formula & symmetry & case & measured & functional & result \\
\hline
CuAuO2 & R-3m & - & - & PBE & average volume per atom 12 A^3/atom \\
ZnCr2O2Se2 & Cm & spins ferromagnetic & - & PBEsol+U & maximum local spin moment 3.123 Bohr magnetons \\
orthorhombic GeO$_2$ (germania) & C222$_1$ & - & - & PBE & lowest ω$_{opt}$(Γ) (< 0 if imaginary) -64.03 cm⁻¹ \\
Pt4GeV & P-6m2 & - & - & r2SCAN & spin polarization P close to the Fermi level 49.48 %; maximum local spin moment 1.637 Bohr magnetons \\
RbPbI2Br & Pmmm & at 1.5 GPa, started as P21/m & - & PBEsol & enthalpy difference with respect to the Pmmm structure -0.120 meV atom⁻¹ \\
orthorhombic CdCoTi$_2$O$_6$ & Pmc2$_1$ & - & - & r2SCAN & maximum local spin moment 2.670 Bohr magnetons \\
rhombohedral Sn$_4$C$_3$Ge & R3m & - & - & rev-vdW-DF2 & DOS near E$_F$ (about ±0.2 eV) 0.218 states/eV per atom \\
rhombohedral potassium niobium oxide & - & input structure in space group R3c & - & PBE & calculated band gap 2.5 eV \\
ZrTiO4 & P21/m & - & ZrTiO4 (orthorhombic, Pbcn): density = 5.15 g/cm³ (theoretical density from unit cell) & PBEsol & cell length a 6.172 Å; b 3.620 Å; unit cell dimension c 6.685 Å; density ρ 4.954 g cm⁻³; average nearest-neighbor distance 1.903 Å; β angle of the conventional unit cell 114.3 ° \\
AlMoN2 & R-3m & - & - & LDA & DOS near E$_F$ (about ±0.2 eV) 0.289 states/eV per atom; Fermi velocity averaged over the Fermi surface 6.135 10⁵ m/s \\
trigonal ZrSnSe$_4$ & P$\bar{3}$m1 & - & - & GW (G0W0@PBE) & calculated smallest valence-to-conduction band gap at the same k-point 1.589 eV \\
Mn2FePtNi12 & Pmmm & - & - & MACE-MPA-0 (machine-learned potential) & average volume per atom 12 A^3/atom \\